DFT results

| crystal | system | method | remark | DOS at the Fermi level in cation layer 7 [per eV per cation] | DOS at the Fermi level in cation layer 8 [per eV per cation] |
|---|---|---|---|---|---|
| a shorted capacitor of polar (Pca21) Hf0.5Zr0.5O2 (001) between RuAl(110) electrodes | 8 cation planes thick, ordered alloy, CsCl-type RuAl strained to fit the film, abrupt single-domain model, polarization counted from cubic fluorite, with 1 O added for each outermost cation at its top interface, polarized away from the top interface, planes counted from the interface that the polarization points away from | r²SCAN+rVV10 | not checked against measurements; an electrode reconstructed | 0.0045 | 0.091 |